Computed values

- α-quartz SiO2(0001) with 9.7 geminal silanols per nm², ordered monolayer of the silanetriol C6H3F5O3Si (O-H* + R-Si(OH)3 → O-Si(OH)2R* + H2O, R = pentafluorophenyl), 2.44 molecules per nm², 1 per cell: rev-vdW-DF2 (remark: not checked against measurements; the silanes aren't cross-linked) reaction energy per molecule (from the uncoated surface and the gas, negative if favourable) -0.72 eV, reaction energy per area (from the uncoated surface and the gas, negative if favourable) -1.7 eV/nm²